DFT results

Si(110) with H termination away from the reaction site, reaction SiH3CH3(g) → SiH2CH3* + H* (dissociative adsorption) at two top atoms that face each other across a trough (bare Si and bare Si), surface supercell of 1.25 nm² | r²SCAN+rVV10 | ZPE(TS) − ZPE(adsorbed state): -0.02 eV | difference in zero-point energy between the transition state and the separated reactants: 0.01 eV | ZPE contribution to the adsorption energy of the precursor state before reaction: 0.03 eV | zero-point vibrational energy (ZPVE) correction to the reaction energy of the product relative to the separated reactants: 0.06 eV
individual Pb atom on a free-standing 1H-MoSe2 membrane with a single-atom Mo vacancy | RPBE on r²SCAN+rVV10 geometries (remark: the same calculation in r2SCAN+rVV10 missed its lab check) | E_sheet + E_free atom − E_sheet+atom at the most stable site: 2.60 eV | energy of the transition state for crossing the sheet, with the free atom as zero: -1.46 eV | ΔE at the most stable site, relative to an adatom on the defect-free sheet: -2.05 eV | saddle-point energy for permeation through the sheet, relative to an adatom on the pristine sheet: -0.91 eV
β-Si3N4, H–Si defect pair (H_i–Si_N), N site surrounded by 3 Si atoms averaging 1.73 Å away, m_tot(q = +2) = 0 μB, m_tot(q = +1) = 1 μB, q = +1 not in its ground-state configuration | DD-r²SCAN (remark: one charge is never the lowest (negative U); the pair isn't bound at some charges) | offset ΔQ of the potential energy curve minima for charge states +2 and +1: 2.26 amu^½ Å | maximum ionic displacement between the +2 and +1 charge states: 0.34 Å
zinc-blende AlP in F-43m, As on Al's site, neutral | HSE06 (partly with r²SCAN force constants) + T-matrix (remark: not checked against measurements; from a small supercell, whose images affect the defect strongly) | first (lowest) phonon-scattering resonance frequency, from phase shifts, whether sharp or broad: 2.5 THz
4H-SiC, O–Mg defect pair (OC–MgSi), 4H polytype, charge +1, spin 1/2, on the hexagonal site of C and the quasi-cubic site of Si, about C1 symmetry, nucleus: C with 4 Si at 1.88 to 1.90 Å, 2.89 Å from the atom with the most spin, the higher in isotropic coupling's size of 2 such | PBEsol on HSE06 geometries | carbon-13 contact hyperfine coupling: 9.36 MHz | ¹³C anisotropic hyperfine parameter b (A∥ = a + 2b): 5.95 MHz | atomic spin population (Voronoi partitioning): 0.055 electrons
an extra Sn atom in amorphous LaAlO3, charge +2, mean over cells | r2SCAN meta-GGA (remark: a learned potential made the glass) | Bader charge of tin (Sn) at the beginning of the diffusion hop: 1.33 e | M_tot (initial state of migration): 0.0 Bohr magnetons | nearest-neighbor distance of Sn in the initial state of migration: 2.05 Å | initial-state strain energy of the glass matrix for migration: 4.38 eV
Ti/C co-substituted wurtzite Al0.75Sc0.25N (8.33% of cation sites Ti, 8.33% of anion sites C), zero pressure, single Al32Sc12Ti4C4N44 SQS realization, lowest switching path found with all atoms free to move independently, 48 f.u. | HSE06 on r²SCAN+rVV10 geometries | calculated band gap Eg (at the transition state): 3.33 eV
a-In-Zn-O (cation ratio In:Zn = 1:3), O atom (bonded to 2 In and 2 Zn; 3.48 Å from the defect) at an O vacancy (charge +2; the missing O was bonded to 2 In and 2 Zn; nearest metals In at 2.4 Å, In at 2.5 Å, Zn at 2.5 Å, Zn at 2.9 Å and Zn at 2.9 Å) | LAK on r²SCAN geometries (remark: such values missed their lab check; a learned potential made the glass) | NQCC C_Q for ¹⁷O: 4.66 MHz
amorphous In-Ga-Zn oxide (In:Ga:Zn = 3:2:1), Ga atom (bonded to 4 O; 3.01 Å from the defect) at an O vacancy (charge 0; the missing O was bonded to 3 In; nearest metals In at 1.7 Å, In at 2.0 Å, In at 2.3 Å, Ga at 3.0 Å and Ga at 3.5 Å) | r2SCAN meta-GGA (remark: such values missed their lab check; a learned potential made the glass) | C_Q(⁷¹Ga): -14.4 MHz | quadrupolar asymmetry parameter ηQ: 0.47
InGaZnO4 (amorphous, surface OH: 6.9 nm⁻²), band of the O-H stretch of hydrogen-bonded OH bonded to two Zn (the lower in wavenumber of 2 such; one mode per cell) at the reacting site after the step O-MoO2Cl* + H2O → O-MoO2(OH)* + HCl (earlier: MoO2Cl2 binds at O-H and loses Cl as HCl), simulation cell of 1.2 nm² | r²SCAN+rVV10 (remark: one small patch, and a learned potential made the glass; the product may have lower forms) | mean bond length ⟨r⟩ of the stretching bonds: 0.974 Å | Cartesian harmonic force constant k coupling the two atoms along their bond: 44.3 eV/Å² | H···O H-bond distance: 2.00 Å
C in #227, substitutional Cr (CrC), charge 0, spin 1, about Td symmetry, nucleus: C with 4 C at 1.52 to 1.55 Å, 3.92 Å from the atom with the most spin, mean of 12 alike | r²SCAN on HSE06 geometries | atomic spin population (Voronoi partitioning): -0.001 electrons
Ag at the (10-13)[1-210] symmetric tilt grain boundary in hcp Ru, substituting for Ru, 1.5 solute atoms per nm² | r2SCAN meta-GGA | smallest distance between an silver atom and any ruthenium atom: 2.77 Å | net Bader charge of the Ag solute atom: -0.10 e | expansion normal to the boundary relative to the clean boundary: 0.04 Å